First-principles data

## PbS [P63mc], +1% biaxial strain in the (0001) plane
r2SCAN-L results
CBM effective mass: 0.23 m0
lab value: unstrained PbS (halite, Fm-3m): electron mass 0.16 m_e (density-of-states)